Computed values

DFT (r2SCAN) gives a Ga atom (bonded to 4 O at 1.83 to 1.97 Å) in amorphous In-Ga-Zn-O (In:Ga:Zn = 2:1:2) (pristine structure from quench run 3) (remark: such values missed their lab check; a learned potential made the glass) a quadrupole coupling C_Q of ⁷¹Ga of 26.5 MHz and a field-gradient asymmetry η of 0.77.